Within PBEsol, MgScCu2 (Fm-3m) is found to have a V/N of 15.7 A^3/atom.